DFT results

Task: estimate the ωB97X-D3(BJ) result for gaseous Mo(NCMe)⁺ (sextet, rearranged, cation of: (acetonitrile)molybdenum).
Answer: Hirshfeld charge on the Mo atom 0.69 e and Hirshfeld spin population on the Mo atom 4.83